trigonal Mg2S2Sc2Se3 [P-3m1] by r2SCAN+D3(BJ) → heat of formation -1.67 eV per atom
cubic AgCaCdY [F-43m] by DFT-r2SCAN → heat of formation -0.33 eV per atom
tetragonal AsBBaIr2 [I4mm] by optB86b-vdW → heat of formation -0.57 eV per atom
tetragonal Rh2RuTi [P4/mmm] by MACE-MPA-0 (machine-learned potential) → heat of formation -0.49 eV per atom